First-principles data

1. wurtzite CdTe (P63mc), (10-10) slab, slab thickness = 16.2 Å: PBE nearest-neighbor distance averaged over all atoms 2.826 Å, film thickness (nucleus to nucleus) 13.99 Å, shortest interatomic distance 2.740 Å
2. orthorhombic OsB2 (Pmmn), (100) surface, 5.7 Å film: PBEsol nearest-neighbor distance averaged over all atoms 1.864 Å, film thickness (nucleus to nucleus) 4.176 Å, shortest interatomic distance 1.703 Å
3. B2 CoAl (Pm-3m), (110) surface, 16.2 Å film: PBE nearest-neighbor distance averaged over all atoms 2.442 Å, film thickness (nucleus to nucleus) 14.32 Å, shortest interatomic distance 2.396 Å
4. B20 CrSi, (001) slab, slab thickness = 4.5 Å: PBEsol (remark: doubtful) nearest-neighbor distance averaged over all atoms 2.241 Å, film thickness (nucleus to nucleus) 2.731 Å, shortest interatomic distance 2.150 Å
5. LaTh3Zn2 (Fmm2), (110) slab, slab thickness = 4.8 Å: r2SCAN nearest-neighbor distance averaged over all atoms 2.932 Å, film thickness (nucleus to nucleus) 3.412 Å, shortest interatomic distance 2.721 Å
6. α-PbF2 (Pnma), (001) surface, 15.7 Å film: PBE nearest-neighbor distance averaged over all atoms 2.408 Å, film thickness (nucleus to nucleus) 13.83 Å, shortest interatomic distance 2.277 Å
7. TiRuNiAl (P4mm), (110) surface, 10.7 Å film: PBEsol nearest-neighbor distance averaged over all atoms 2.498 Å, film thickness (nucleus to nucleus) 8.757 Å, shortest interatomic distance 2.422 Å
8. Fe3CoPdNi (Amm2), (010) surface, 3.6 Å film: LDA nearest-neighbor distance averaged over all atoms 2.369 Å, film thickness (nucleus to nucleus) 2.626 Å, shortest interatomic distance 2.297 Å